Q: What does r²SCAN+D3(BJ) give for C<sub>5</sub>Si<sub>7</sub> (#156) (under 1.5 GPa pressure)?
A: The DOS within ~0.4 eV of E<sub>F</sub> is 0.162 states/eV per atom.

Q: What does rev-vdW-DF2 give for TaW3S4Se4 (P3m1) (remark: doubtful)?
A: The DOS within ~0.4 eV of E<sub>F</sub> is 0.196 states/eV per atom.

Q: What does PBEsol give for WMnFe<sub>4</sub> (#186)?
A: The DOS within ~0.4 eV of E<sub>F</sub> is 1.333 states/eV per atom, the electron spin polarization in an energy window around E<sub>F</sub> is -2.18 % and the highest spin magnetic moment among all atomic sites is 2.639 μ_B.

Task: estimate the r2SCAN result for TaNb<sub>5</sub>P<sub>6</sub> (#44) (biaxially strained by +2.4% in the (010) plane).
Answer: DOS within ~0.4 eV of E<sub>F</sub> 0.231 states/eV per atom

Task: estimate the PBEsol result for MnFe<sub>2</sub>Pt<sub>4</sub>Ni<sub>5</sub> (#25).
Answer: DOS within ~0.4 eV of E<sub>F</sub> 0.864 states/eV per atom, electron spin polarization in an energy window around E<sub>F</sub> -31.25 % and highest spin magnetic moment among all atomic sites 3.446 μ_B

Task: estimate the PBE result for Ni<sub>6</sub>Al<sub>7</sub>In<sub>2</sub> (#146) (+2.4% uniaxial deformation along [1-100], cell otherwise fixed).
Answer: DOS within ~0.4 eV of E<sub>F</sub> 0.309 states/eV per atom, strain energy 5.536 meV/atom and axial stress under uniaxial loading (tensile positive) 4.836 GPa

Q: What does r2SCAN give for Cu<sub>6</sub>Al<sub>5</sub> (#15) (biaxially strained by +1% in the (001) plane)?
A: The DOS within ~0.4 eV of E<sub>F</sub> is 0.320 states/eV per atom.

Q: What does optB88-vdW give for Ca<sub>3</sub>P<sub>2</sub>As<sub>4</sub>Cl<sub>4</sub> (#156) (remark: doubtful)?
A: The DOS within ~0.4 eV of E<sub>F</sub> is 0.421 states/eV per atom.

Task: estimate the PBE result for TaMo3S8 (P-6m2).
Answer: DOS within ~0.4 eV of E<sub>F</sub> 0.172 states/eV per atom

Q: What does PBE+rVV10L give for HfTiV<sub>2</sub>O<sub>8</sub> (#44) (biaxially strained by +0.8% in the (001) plane)?
A: The DOS within ~0.4 eV of E<sub>F</sub> is 0.339 states/eV per atom, the electron spin polarization in an energy window around E<sub>F</sub> is 89.30 % and the highest spin magnetic moment among all atomic sites is 0.998 μ_B.

Task: estimate the PBE result for RbNb<sub>2</sub>O<sub>6</sub> (#227).
Answer: DOS within ~0.4 eV of E<sub>F</sub> 0.541 states/eV per atom

Q: What does PBEsol give for HfZr<sub>2</sub>CrF<sub>12</sub> (#166)?
A: The DOS within ~0.4 eV of E<sub>F</sub> is 0.554 states/eV per atom, the electron spin polarization in an energy window around E<sub>F</sub> is -2.72 % and the highest spin magnetic moment among all atomic sites is 3.951 μ_B.

Q: What does PBEsol give for SiC (#5)?
A: The DOS within ~0.4 eV of E<sub>F</sub> is 0.167 states/eV per atom.

Task: estimate the PBE result for a nanosheet of NiO.
Answer: DOS within ~0.4 eV of E<sub>F</sub> 0.854 states/eV per atom, electron spin polarization in an energy window around E<sub>F</sub> -46.34 % and highest spin magnetic moment among all atomic sites 0.920 μ_B

Q: What does PBE give for IrRu (#123)?
A: The DOS within ~0.4 eV of E<sub>F</sub> is 0.949 states/eV per atom.

Task: estimate the PBEsol result for Ba2TaSnO6 (P4/mmm) (+4.5% biaxial strain in the (001) plane) (remark: doubtful).
Answer: DOS within ~0.4 eV of E<sub>F</sub> 0.178 states/eV per atom and strain energy 52.93 meV/atom

Task: estimate the LDA result for Ru<sub>5</sub>Si<sub>3</sub> (#55) (+2.4% uniaxial deformation along [001]).
Answer: DOS within ~0.4 eV of E<sub>F</sub> 0.715 states/eV per atom, strain energy 7.331 meV/atom and axial stress under uniaxial loading (tensile positive) 7.514 GPa

Task: estimate the rVV10 result for Nb2Si4C5 (R-3m).
Answer: DOS within ~0.4 eV of E<sub>F</sub> 0.217 states/eV per atom

Task: estimate the r2SCAN result for Au2In6Sn (P-3m1) (P-3m1 order with 17% unlike pairs) (remark: doubtful).
Answer: DOS within ~0.4 eV of E<sub>F</sub> 0.309 states/eV per atom

Q: What does PBE give for ReSn₃S₆Se₂ (P3m1, No. 156)?
A: The DOS within ~0.4 eV of E<sub>F</sub> is 0.280 states/eV per atom.

Q: What does r²SCAN+rVV10 give for B1 ZrN?
A: The DOS within ~0.4 eV of E<sub>F</sub> is 0.311 states/eV per atom.

Task: estimate the r²SCAN+D3(BJ)-ATM result for V<sub>2</sub>W<sub>2</sub>SSe<sub>7</sub> (#156).
Answer: DOS within ~0.4 eV of E<sub>F</sub> 0.141 states/eV per atom, electron spin polarization in an energy window around E<sub>F</sub> -26.39 % and highest spin magnetic moment among all atomic sites 0.990 μ_B

Task: estimate the LDA result for WMo3Ru12 (Pmm2) (-3% uniaxial strain along [001]).
Answer: DOS within ~0.4 eV of E<sub>F</sub> 0.930 states/eV per atom

Task: estimate the LAK result for KFe2S6 (Fd-3m) (at 8 GPa) (remark: not the ground state).
Answer: DOS within ~0.4 eV of E<sub>F</sub> 0.584 states/eV per atom, electron spin polarization in an energy window around E<sub>F</sub> -43.83 % and highest spin magnetic moment among all atomic sites 2.239 μ_B

Q: What does optB88-vdW give for pyrite-type PdSb<sub>2</sub>?
A: The DOS within ~0.4 eV of E<sub>F</sub> is 0.386 states/eV per atom.

Task: estimate the LDA result for HfMn (#187).
Answer: DOS within ~0.4 eV of E<sub>F</sub> 1.199 states/eV per atom and highest spin magnetic moment among all atomic sites 2.651 μ_B

Task: estimate the PBE result for Ti<sub>2</sub>Nb<sub>3</sub>VN<sub>6</sub> (#8) (-3% equibiaxial strain in (001), other strain components zero).
Answer: DOS within ~0.4 eV of E<sub>F</sub> 0.438 states/eV per atom, strain energy 43.46 meV/atom and mean in-plane stress σ<sub>∥</sub> (positive = tensile) -24.83 GPa

Q: What does r2SCAN give for Cd<sub>3</sub>Mn<sub>2</sub>Te<sub>5</sub> (#166) (ferromagnetic (10-10) planes stacked antiferromagnetically)?
A: The DOS within ~0.4 eV of E<sub>F</sub> is 0.210 states/eV per atom and the highest spin magnetic moment among all atomic sites is 4.317 μ_B.

Q: What does LDA give for Hf<sub>3</sub>Ti<sub>2</sub>NbN<sub>6</sub> (#38) (shear strain of +2.25% between the [001] and [010] directions)?
A: The DOS within ~0.4 eV of E<sub>F</sub> is 0.350 states/eV per atom.

Q: What does PBEsol give for orthorhombic TiNiSi (biaxially strained by -1% in the (001) plane)?
A: The DOS within ~0.4 eV of E<sub>F</sub> is 0.514 states/eV per atom, the strain energy is 2.858 meV/atom and the mean in-plane stress σ<sub>∥</sub> (positive = tensile) is -3.611 GPa.

Q: What does revTPSS give for Ti<sub>2</sub>Ta<sub>2</sub>NbVC<sub>6</sub> (#38) (-4.5% uniaxial deformation along [001])?
A: The DOS within ~0.4 eV of E<sub>F</sub> is 0.381 states/eV per atom.

Task: estimate the SCAN result for LiPdGa2 (Fm-3m).
Answer: DOS within ~0.4 eV of E<sub>F</sub> 0.219 states/eV per atom